Simulation summary

formula, symmetry, case, functional, remark, result
w-AlN with 12.5% Ge and 4.17% compensating vacancies on the cation sublattice, -, "zero external stress, random alloy modelled by one Al40Ge6N48 SQS", r2SCAN+rVV10, not checked against measurements, lattice constant a 3.112 Å; lattice constant c 4.988 Å
reactant complex of the gas-phase abstraction Nb((CH3)3CN)(N(CH3)2)3 + H → Nb(CH3C(CH2)(CH3)N)(N(CH3)2)3 + H2, -, doublet spin state, ωB97X-D3(BJ), -, entropy at 298 K and 1 bar relative to the separated reactants -89.0 J/(mol K); Nb-H distance (additional bond between the two reactants) 1.84 Å; Nb-H Mayer bond order (additional bond between the two reactants) 0.78; total Hirshfeld charge on the first reactant's atoms 0.15 e; net spin population on the first reactant's atoms 0.89
HfSi2, "Cmcm, orthorhombic", "anti-site disordering, long-range atomic order 0.76, ordered limit 1, random limit 0", DFT (PBEsol), the lattice partly rebuilt itself on relaxing, "root-mean-square displacement of the atoms from their lattice sites 0.39 Å; largest principal strain against the perfect crystal at equal volume (in any cell, uncertain by up to 2 points) 2.9 %"
"dried amorphous SiO2, with strained, exposed Si and 1.4 free OH per nm²", -, "B2H6 adsorbed, 1.45 nm² cell", transition-state theory on HSE06-D3(BJ)//r2SCAN+rVV10, not checked against measurements; one patch of a glass that a learned potential made; the slab has a lower form, Arrhenius activation energy of molecular desorption (250 °C) 0.34 eV; log10 of the rate constant of molecular desorption in s⁻¹ (150 °C) 10.3; log10 of the rate constant of molecular desorption in s⁻¹ (250 °C) 11.1; log10 of the rate constant of molecular desorption in s⁻¹ (350 °C) 11.6; log10 of the rate constant of molecular desorption in s⁻¹ (450 °C) 11.9
MoOBr2/Mo(321), -, -, rev-vdW-DF2, "a pose with a barely broken bond is lower; some starts fell apart, so it may be short-lived", shortest bond from adsorbate Mo to surface Mo 2.46 Å; shortest bond from adsorbate Br to surface Mo 2.65 Å; shortest bond from adsorbate O to surface Mo 2.10 Å; longest Mo-Br bond length within the adsorbate 2.91 Å; Mo-O bond length within the adsorbate 2.09 Å
CH3NCH2 adsorbate on the aluminum-terminated (001) face of θ-CuAl2, -, -, rev-vdW-DF2, -, zero-point energy change on adsorption 0.05 eV; net Bader charge on the adsorbate -1.62 e; work function change on adsorption (one adsorbate per 1.46 nm²) -0.25 eV; highest harmonic wavenumber of the adsorbate 2976 cm-1
decomposition of surface-bound Ru(CH3C(CH2)CC(CH2)CH3) to adsorbed Ru and adsorbed CH3C(CH2)CC(CH2)CH3 on ruthenium (10-11), -, -, harmonic transition-state theory on r2SCAN+rVV10//rev-vdW-DF2, "the same calculation in rev-vdW-DF2 missed its lab check on barriers; only an estimate, as no saddle converged", "log10 of the forward rate constant in s⁻¹ (200 °C) 6.0; log10 of the forward rate constant in s⁻¹ (300 °C) 7.3; log10 of the forward rate constant in s⁻¹ (400 °C) 8.2; log10 of the backward rate constant in s⁻¹ (300 °C, per site at unit coverages) 4.7"
reactant complex of the gas-phase oxidative addition Ir(hfac)(CO) + NH3 → IrH(hfac)(NH2)(CO), -, singlet; hfac: hexafluoroacetylacetonate, PW6B95-D3(BJ)//ωB97X-D3(BJ), not checked against measurements, enthalpy at 298 K relative to the separated reactants -213.9 kJ/mol
"conversion of cyclo[CH(SiCl2)CHCHCHCH]* to cyclo[CH(SiCl)CHCHCHCH]* + Cl* over RhSi(011) (MnP prototype, Si-terminated, axes b < a < c)", -, -, harmonic transition-state theory on rev-vdW-DF2, this method missed its lab check on barriers, "log10 of the forward rate constant in s⁻¹ (200 °C) 8.6; log10 of the forward rate constant in s⁻¹ (300 °C) 9.3; log10 of the forward rate constant in s⁻¹ (400 °C) 9.8; log10 of the backward rate constant in s⁻¹ (300 °C, per site at unit coverages) 9.6"
"aqueous cleavage of the Ge-Si bond of GeH-Si at a corner of a ten-atom cage cut from silicon and capped with H, as on a (111) face, with Si elsewhere (a cluster model of SiGe) by HF", -, "3 more waters included explicitly, 1 mol dm⁻³ etchant, proceeds directly with no adduct", r2SCAN-D4/SMD//B3LYP-D4, this method missed its lab check; ωB97M-V's barriers for Ge and SiGe are far above those from measured etch rates, "Gibbs energy barrier at 25 °C (largest rise from the reactants or any minimum reached first) 184.9 kJ/mol; log10 of the Eyring rate per bond in s⁻¹ (25 °C, 1 mol/L of etchant) -19.6"
CHCHC(CHC)CHCH/Ni(111), -, -, r2SCAN+rVV10//rev-vdW-DF2, the same calculation in rev-vdW-DF2 missed its lab check, formation energy (against CH4(g) and H2(g)) 8.35 eV
bare TiN(100), -, "reaction MoCl5 → MoCl4* + Cl* at a full inhibitor layer of pivalic acid (bound by tBuCOOH → C5H9O2* + ½ H2; 3.9 per nm²), less one molecule per cell,, 1.78 nm² cell, gas at 10 Pa", transition-state theory on rev-vdW-DF2//r2SCAN+rVV10, "not checked against measurements; a product has no bond to the surface, and might desorb; each molecule is taken to wait as the bound ion; the adsorbed precursor is ionized, so this holds only at about one per cell; the product can fall back, so it assumes a further step that takes 1 s; with estimated vibrations", "log10 of the net rate per site in s⁻¹, ignoring competing reactions (250 °C) -0.3; log10 of the net rate per site in s⁻¹, ignoring competing reactions (400 °C) -3.6; log10 of the net rate per site in s⁻¹, ignoring competing reactions (550 °C) -5.6"
gas-phase dissociative electron attachment e⁻ + ZnCl2(SMe2) → ZnCl2⁻ + Me2S, -, -, PBE0-D3(BJ)//ωB97X-D3(BJ), not checked against measurements, thermochemical threshold energy at 0 K -0.32 eV
gas-phase reaction Fe(acac)2 → Fe(acac) + acac, -, acac: acetylacetonato, a collision-limit estimate on PBE0-D3(BJ), not checked against measurements; a ground state's spin is unsure, log10 of an upper bound on the high-pressure rate constant in s⁻¹ (200 °C) -32.9; log10 of an upper bound on the high-pressure rate constant in s⁻¹ (300 °C) -23.6; log10 of an upper bound on the high-pressure rate constant in s⁻¹ (400 °C) -17.0
Si dangling bond (backed by two Si and one O) with B in place of the Si near the interface of Al2O3 on Si(001), -, "0.6 Å deep in Si, interface 2, bottom Si(001)/Al2O3 interface", TASK, one site in one model; one charge is only metastable; the same calculation in HSE06 missed its lab check, transition level above valence band of Si (0/-1) 1.20 eV; transition level above valence band of Si (-1/-2) 1.33 eV
the Ta adatom on Si/Ta-terminated CuAl2-type Ta2Si(101), -, "ideal cut, lowest-energy termination", r2SCAN meta-GGA, not checked against measurements; its lowest form is Ta on Si's site plus Si adatom; a lower path may exist; this ideal face wouldn't be stable in equilibrium, Vineyard attempt frequency (across [-1-11]) 40 THz; magnitude of the saddle's imaginary frequency (across [-1-11]) 1.2 THz